First-principles data

formula & method & remark & breaking Mo-Cl bond distance at the TS [Å] & Cl···H distance in the TS geometry (bond making) [Å] & transition-state imaginary-mode wavenumber with immobile slab atoms, sign dropped [cm-1] & net QTAIM charge on the adsorbate in the transition state [e] & ZPVE correction to the forward barrier height [eV] \\
\hline
reaction of MoCl* with H* forming Mo* and HCl* on Mo(111) & rev-vdW-DF2 & freeing the products takes more than this barrier; the saddle is mainly another motion than the bond's breaking; a reactant or product has no intact minimum & 4.01 & 1.31 & 157 & -0.22 & 0.00 \\